DFT results

With LAK on r²SCAN geometries, we obtain for an O atom (bonded to 3 Ga; 3.14 Å from the defect) at interstitial H (charge +1; as a hydroxyl; nearest metals Ga at 2.5 Å, In at 2.6 Å, Ga at 2.7 Å, Ga at 2.8 Å and In at 3.2 Å) in amorphous In-Ga oxide (In:Ga = 1:2) (remark: such values missed their lab check; a learned potential made the glass) a quadrupole coupling C_Q of ¹⁷O of 5.07 MHz. Calculations on an O atom (bonded to 4 In; 3.49 Å from the defect) at an O vacancy with one H 2.8 Å away (charge -1; as H on metal; the missing O was bonded to 3 In and 1 Ga; the metals nearest to the vacant site are Ga at 1.4 Å, In at 2.0 Å, In at 2.5 Å, In at 3.6 Å and Ga at 3.9 Å) in amorphous 3:1:1 indium-gallium-zinc oxide with HSE06 on r²SCAN geometries (remark: such values missed their lab check; a learned potential made the glass; metals trap two of the electrons, and in HSE06 such forms are almost never as stable as charge +1) yield a quadrupole coupling C_Q of ¹⁷O of -3.24 MHz. With HSE06 on r²SCAN geometries, we obtain for an O atom (bonded to 3 Ga; 2.97 Å from the defect) at an O vacancy (charge 0; the missing O was bonded to 3 Ga; nearest metals Ga at 1.5 Å, Ga at 1.6 Å, Ga at 2.1 Å, Ga at 3.3 Å and Ga at 3.4 Å) in non-crystalline In-Ga oxide of metal composition In:Ga = 1:5 (remark: such values missed their lab check; a learned potential made the glass) a quadrupole coupling C_Q of ¹⁷O of 5.67 MHz. With HSE06 on r²SCAN geometries, we obtain for an O atom (bonded to 2 In and 1 Ga; 2.83 Å from the defect) at an O vacancy holding one H (charge -1; as H on metal; the missing O was bonded to 2 In and 2 Ga; nearest metals In at 1.6 Å, In at 2.0 Å, Ga at 2.2 Å, Ga at 3.0 Å and Ga at 3.3 Å) in non-crystalline In-Ga oxide of metal composition In:Ga = 2:1 (remark: such values missed their lab check; a learned potential made the glass; it may ionize in a larger cell; metals trap two of the electrons, and in HSE06 such forms are almost never as stable as charge +1; includes a lasting rearrangement of the glass) a quadrupole coupling C_Q of ¹⁷O of 4.84 MHz. Calculations on an O atom (bonded to 2 In and 2 Zn; 3.47 Å from the defect) at interstitial H (charge -1; as H on metal; nearest metals In at 1.8 Å, In at 1.9 Å, Zn at 3.0 Å, In at 3.2 Å and Ga at 3.2 Å) in amorphous 3:2:1 indium-gallium-zinc oxide with LAK on r²SCAN geometries (remark: such values missed their lab check; a learned potential made the glass; usually not the lowest form at this charge; includes a lasting rearrangement of the glass) yield a quadrupole coupling C_Q of ¹⁷O of -2.81 MHz. With LAK on r²SCAN geometries, we obtain for an O atom (bonded to 1 In, 1 Ga and 2 Zn; 3.96 Å from the defect) at an O vacancy holding two H (charge +2; as one H on metal and a hydroxyl; the missing O was bonded to 3 In and 1 Zn; nearest metals In at 2.0 Å, Zn at 2.3 Å, In at 2.4 Å, In at 2.8 Å and Zn at 2.8 Å) in amorphous 2:1:3 indium-gallium-zinc oxide (remark: such values missed their lab check; a learned potential made the glass) a quadrupole coupling C_Q of ¹⁷O of 0.98 MHz. With HSE06 on r²SCAN geometries, we obtain for an O atom (bonded to 2 In and 1 Ga at 1.99 to 2.08 Å) in amorphous 10:1:1 indium-gallium-zinc oxide (pristine structure from quench run 7) (remark: such values missed their lab check; a learned potential made the glass) a quadrupole coupling C_Q of ¹⁷O of 3.06 MHz. Calculations on an O atom (bonded to 1 In and 3 Zn; 3.15 Å from the defect) at interstitial H (charge +1; as a hydroxyl; nearest metals Zn at 2.4 Å, Zn at 2.5 Å, In at 2.6 Å, In at 2.7 Å and In at 2.7 Å) in non-crystalline In-Zn oxide of metal composition In:Zn = 1:3 with DFT (r2SCAN) (remark: such values missed their lab check; a learned potential made the glass) yield a quadrupole coupling C_Q of ¹⁷O of 2.71 MHz and a field-gradient asymmetry η of 0.82. With DFT (r2SCAN), we obtain for an O atom (bonded to 3 In and 1 Zn; 3.41 Å from the defect) at an O vacancy (charge 0; the missing O was bonded to 2 In, 1 Ga and 1 Zn; nearest metals Ga at 2.2 Å, Zn at 2.2 Å, In at 2.3 Å, In at 2.6 Å and In at 3.0 Å) in amorphous 2:1:1 indium-gallium-zinc oxide (remark: such values missed their lab check; a learned potential made the glass; includes a lasting rearrangement of the glass) a quadrupole coupling C_Q of ¹⁷O of 1.74 MHz and a field-gradient asymmetry η of 0.80. With LAK on r²SCAN geometries, we obtain for an O atom (bonded to 2 In and 1 Ga; 3.15 Å from the defect) at interstitial H (charge -1; as a hydroxyl; nearest metals Ga at 2.6 Å, In at 2.6 Å, In at 2.6 Å, Ga at 3.1 Å and In at 3.2 Å) in non-crystalline In-Ga oxide of metal composition In:Ga = 1:1 (remark: such values missed their lab check; a learned potential made the glass; it may ionize in a larger cell; metals trap two of the electrons, and in HSE06 such forms are almost never as stable as charge +1; includes a lasting rearrangement of the glass) a quadrupole coupling C_Q of ¹⁷O of 3.00 MHz. With LAK on r²SCAN geometries, we obtain for an O atom (bonded to 2 Ga and 1 Zn; 3.59 Å from the defect) at interstitial H (charge -1; as a hydroxyl; nearest metals Zn at 2.6 Å, Zn at 2.7 Å, In at 3.0 Å, Ga at 3.5 Å and In at 3.8 Å) in low-density a-InGaZnO4 (ρ = 4.75 g/cm³) (remark: such values missed their lab check; a learned potential made the glass; the structure isn't a minimum in HSE06; metals trap two of the electrons, and in HSE06 such forms are almost never as stable as charge +1; includes a lasting rearrangement of the glass) a quadrupole coupling C_Q of ¹⁷O of 5.18 MHz. With HSE06 on r²SCAN geometries, we obtain for an O atom (bonded to 1 In and 2 Ga at 1.85 to 2.10 Å) in amorphous 1:4:1 indium-gallium-zinc oxide (pristine structure from quench run 6) (remark: such values missed their lab check; a learned potential made the glass) a quadrupole coupling C_Q of ¹⁷O of 6.40 MHz. With LAK on r²SCAN geometries, we obtain for an O atom (bonded to 2 Ga and 1 Zn; 3.39 Å from the defect) at interstitial H (charge +1; as a hydroxyl; nearest metals Ga at 2.5 Å, Zn at 2.6 Å, In at 3.0 Å, Zn at 3.0 Å and Zn at 3.1 Å) in amorphous 1:3:6 indium-gallium-zinc oxide (remark: such values missed their lab check; a learned potential made the glass) a quadrupole coupling C_Q of ¹⁷O of 5.07 MHz. Calculations on an O atom (bonded to 4 In; 2.72 Å from the defect) at interstitial H (charge -1; as H on metal; nearest metals In at 1.9 Å, In at 2.0 Å, In at 2.2 Å, In at 3.0 Å and Zn at 3.3 Å) in amorphous In-Zn oxide (In:Zn = 2:1) with HSE06 on r²SCAN geometries (remark: such values missed their lab check; a learned potential made the glass; usually not the lowest form at this charge; includes a lasting rearrangement of the glass) yield a quadrupole coupling C_Q of ¹⁷O of -1.65 MHz. Calculations on an O atom (bonded to 3 In; 3.09 Å from the defect) at an O vacancy (charge +2; the missing O was bonded to 1 In and 2 Ga; nearest metals In at 1.9 Å, Ga at 2.5 Å, Ga at 2.6 Å, Ga at 3.0 Å and Ga at 3.3 Å) in amorphous 2:3:1 indium-gallium-zinc oxide with LAK on r²SCAN geometries (remark: such values missed their lab check; a learned potential made the glass) yield a quadrupole coupling C_Q of ¹⁷O of -4.44 MHz. Calculations on an O atom (bonded to 3 In; 2.61 Å from the defect) at an O vacancy with one H 2.3 Å away (charge -1; as H on metal; the missing O was bonded to 3 In and 1 Ga; the metals nearest to the vacant site are Ga at 1.8 Å, In at 2.1 Å, In at 2.3 Å, In at 2.7 Å and Zn at 3.0 Å) in amorphous 3:1:2 indium-gallium-zinc oxide with LAK on r²SCAN geometries (remark: such values missed their lab check; a learned potential made the glass; the structure isn't a minimum in HSE06; it may ionize in a larger cell; metals trap two of the electrons, and in HSE06 such forms are almost never as stable as charge +1) yield a quadrupole coupling C_Q of ¹⁷O of 3.57 MHz. With HSE06 on r²SCAN geometries, we obtain for an O atom (bonded to 2 In and 3 Zn; 3.89 Å from the defect) at interstitial H (charge -1; as a hydroxyl; nearest metals Zn at 2.7 Å, In at 2.7 Å, Zn at 2.8 Å, Zn at 3.1 Å and Zn at 3.1 Å) in non-crystalline In-Zn oxide of metal composition In:Zn = 1:2 (remark: such values missed their lab check; a learned potential made the glass; it may ionize in a larger cell; metals trap two of the electrons, and in HSE06 such forms are almost never as stable as charge +1; includes a lasting rearrangement of the glass) a quadrupole coupling C_Q of ¹⁷O of -2.35 MHz. With DFT (r2SCAN), we obtain for an O atom (bonded to 3 Ga; 3.60 Å from the defect) at interstitial H (charge +1; as a hydroxyl; nearest metals Ga at 2.4 Å, Ga at 2.4 Å, Ga at 2.6 Å, Ga at 2.9 Å and Ga at 2.9 Å) in non-crystalline Ga-Zn oxide of metal composition Ga:Zn = 2:1 (remark: such values missed their lab check; a learned potential made the glass; includes a lasting rearrangement of the glass) a quadrupole coupling C_Q of ¹⁷O of 3.79 MHz and a field-gradient asymmetry η of 0.22. Calculations on an O atom (bonded to 3 Ga; 2.38 Å from the defect) at an O vacancy with one H 2.1 Å away (charge -1; as H on metal; the missing O was bonded to 3 Ga; the metals nearest to the vacant site are Ga at 1.4 Å, Ga at 1.6 Å, Ga at 2.2 Å, Ga at 3.2 Å and Ga at 3.6 Å) in a-Ga2O3 with LAK on r²SCAN geometries (remark: such values missed their lab check; a learned potential made the glass; metals trap two of the electrons) yield a quadrupole coupling C_Q of ¹⁷O of 4.50 MHz. With HSE06 on r²SCAN geometries, we obtain for an O atom (bonded to 4 In; 3.86 Å from the defect) at interstitial H (charge -1; as a hydroxyl; nearest metals In at 2.3 Å, In at 2.6 Å, In at 2.7 Å, In at 2.9 Å and In at 3.0 Å) in a-In2O3 (remark: such values missed their lab check; a learned potential made the glass; metals trap two of the electrons, and in HSE06 such forms are almost never as stable as charge +1; includes a lasting rearrangement of the glass) a quadrupole coupling C_Q of ¹⁷O of -1.98 MHz. Calculations on an O atom (bonded to 1 Ga and 3 Zn; 3.86 Å from the defect) at an O vacancy holding one H (charge +1; as H on metal; the missing O was bonded to 1 Ga and 2 Zn; nearest metals Zn at 1.7 Å, Zn at 1.9 Å, Ga at 2.4 Å, Zn at 2.8 Å and Zn at 2.8 Å) in non-crystalline Ga-Zn oxide of metal composition Ga:Zn = 1:5 with HSE06 on r²SCAN geometries (remark: such values missed their lab check; a learned potential made the glass) yield a quadrupole coupling C_Q of ¹⁷O of -3.97 MHz. With DFT (r2SCAN), we obtain for an O atom (bonded to 1 Ga and 3 Zn; 3.14 Å from the defect) at an O vacancy with one H 2.2 Å away (charge -1; as H on metal; the missing O was bonded to 1 Ga and 3 Zn; the metals nearest to the vacant site are Zn at 1.5 Å, Zn at 1.9 Å, Zn at 2.1 Å, Ga at 2.3 Å and Ga at 3.4 Å) in amorphous Ga-Zn oxide (Ga:Zn = 1:1) (remark: such values missed their lab check; a learned potential made the glass; the structure isn't a minimum in HSE06; metals trap two of the electrons; the sign means little, as η is near 1) a quadrupole coupling C_Q of ¹⁷O of 2.62 MHz and a field-gradient asymmetry η of 0.97. With DFT (r2SCAN), we obtain for an O atom (bonded to 2 Ga and 1 Zn; 3.80 Å from the defect) at interstitial H (charge +1; as a hydroxyl; nearest metals Ga at 2.4 Å, Zn at 2.5 Å, Ga at 3.0 Å, Ga at 3.1 Å and Ga at 3.2 Å) in non-crystalline Ga-Zn oxide of metal composition Ga:Zn = 5:1 (remark: such values missed their lab check; a learned potential made the glass) a quadrupole coupling C_Q of ¹⁷O of 5.48 MHz and a field-gradient asymmetry η of 0.32. With HSE06 on r²SCAN geometries, we obtain for an O atom (bonded to 4 In; 2.68 Å from the defect) at an O vacancy (charge 0; the missing O was bonded to 4 In; nearest metals In at 2.0 Å, In at 2.1 Å, In at 2.5 Å, In at 2.7 Å and Ga at 3.4 Å) in amorphous 4:1:1 indium-gallium-zinc oxide (remark: such values missed their lab check; a learned potential made the glass) a quadrupole coupling C_Q of ¹⁷O of -3.35 MHz. With LAK on r²SCAN geometries, we obtain for an O atom (bonded to 4 Zn; 3.74 Å from the defect) at interstitial H (charge -1; as a hydroxyl; nearest metals Zn at 2.5 Å, Zn at 2.6 Å, Zn at 2.6 Å, Zn at 2.7 Å and In at 2.7 Å) in non-crystalline In-Zn oxide of metal composition In:Zn = 1:5 (remark: such values missed their lab check; a learned potential made the glass; it may ionize in a larger cell; metals trap two of the electrons, and in HSE06 such forms are almost never as stable as charge +1; includes a lasting rearrangement of the glass) a quadrupole coupling C_Q of ¹⁷O of -2.07 MHz. Calculations on an O atom (bonded to 1 In and 3 Zn; 2.58 Å from the defect) at an O vacancy (charge +2; the missing O was bonded to 2 In and 2 Zn; nearest metals In at 2.4 Å, In at 2.7 Å, Zn at 2.7 Å, Zn at 2.7 Å and Zn at 2.7 Å) in amorphous In-Zn oxide (In:Zn = 1:1) with HSE06 on r²SCAN geometries (remark: such values missed their lab check; a learned potential made the glass) yield a quadrupole coupling C_Q of ¹⁷O of 1.82 MHz. Calculations on an O atom (bonded to 2 In, 1 Ga and 1 Zn; to 2 In and 2 Ga without the defect; 2.30 Å from the defect) at an O vacancy holding one H (charge +1; as H on metal; the missing O was bonded to 1 In and 2 Zn; nearest metals Zn at 1.9 Å, In at 1.9 Å, Zn at 1.9 Å, Ga at 3.5 Å and Ga at 3.7 Å) in amorphous 1:2:1 indium-gallium-zinc oxide with DFT (r2SCAN) (remark: such values missed their lab check; a learned potential made the glass; includes a lasting rearrangement of the glass) yield a quadrupole coupling C_Q of ¹⁷O of 4.24 MHz and a field-gradient asymmetry η of 0.22. Calculations on an O atom (bonded to 1 Ga and 3 Zn; 3.37 Å from the defect) at an O vacancy (charge +2; the missing O was bonded to 4 Zn; nearest metals Zn at 2.2 Å, Zn at 2.6 Å, Zn at 2.8 Å, Ga at 3.1 Å and Zn at 3.3 Å) in non-crystalline Ga-Zn oxide of metal composition Ga:Zn = 1:2 with HSE06 on r²SCAN geometries (remark: such values missed their lab check; a learned potential made the glass; includes a lasting rearrangement of the glass) yield a quadrupole coupling C_Q of ¹⁷O of -1.60 MHz. Calculations on an O atom (bonded to 3 In and 1 Zn; 3.25 Å from the defect) at an O vacancy (charge 0; the missing O was bonded to 4 Zn; nearest metals Zn at 1.6 Å, Zn at 1.6 Å, Zn at 1.7 Å, Zn at 2.1 Å and Ga at 3.5 Å) in amorphous 5:1:6 indium-gallium-zinc oxide with DFT (r2SCAN) (remark: such values missed their lab check; a learned potential made the glass) yield a quadrupole coupling C_Q of ¹⁷O of 1.63 MHz and a field-gradient asymmetry η of 0.89.